Within MACE-MPA-0 (machine-learned potential), trigonal PbSi4C3Ge2 in P3m1 (remark: without LO-TO splitting) is found to have a highest-frequency Γ mode without LO–TO splitting of 796 1/cm.
cubic RbPbI3 in Pm-3m was studied in r2SCAN, where its conduction-band effective mass equals 0.18 m₀.